Calculated properties

At the PET-OMat-S (machine-learned potential) level, tetragonal ordered Sn₀.₁Si₀.₄Ge₀.₅ (space group I-4m2, no. 119) (remark: without LO-TO splitting) shows an ω_max(Γ) of 388 cm-1.